Within r²SCAN, triclinic Mg5Tc2N8 in P1, #1 is found to have a calculated bandgap of 2.07 eV.